DFT results

- Nb4Sn3 (101) surface [I4/mmm, tetragonal], thickness t = 3.5 Å: PBEsol+DMFT largest paramagnetic-state d-shell local moment at long times 0.179 μB, max. d-shell μ_inst 1.793 μB
- Ca2Rh [Fm-3m], (111) surface, 3.9 Å film: HSE06 average DOS within approximately ±0.2 eV of the Fermi level 0.620 states/eV per atom
- ZrGeO4 [C2/c, monoclinic], lead substitutional on zirconium, substituted fraction x = 1/4: revM11 calculated largest energy gap near the Fermi level 8.714 eV, calculated energy separation between the highest filled and lowest empty states 8.714 eV
- RuPt2Au [R-3m], (11-20) surface, 4.1 Å film: r2SCAN average nearest-neighbor distance 2.629 Å, film thickness t from the outermost nuclear positions 2.945 Å, shortest nearest-neighbor distance 2.318 Å
- Zr4TeSSe6 [Pm]: r²SCAN+D3(BJ) (remark: doubtful: the gap is so narrow that the bands may be crossed or inverted) calculated band gap 0.07 eV
- W3Mo2S6Se4 [Cm], sheet, 1 layer: HISS electron band mass 0.33 m_e
- ordered YSc1.5Ga0.5N3 [C2/m, monoclinic], neutral missing scandium atom (site 2 of 2), 36-atom host supercell, chemical potentials taken from the elemental phases: PBEsol (remark: doubtful: it relaxed to a cell whose proportions differ from the given one's by over 8%) formation enthalpy 9.13 eV
- ordered KIn0.5Ga0.5Te2 [I-4, tetragonal]: MVS electron band mass 0.44 m_e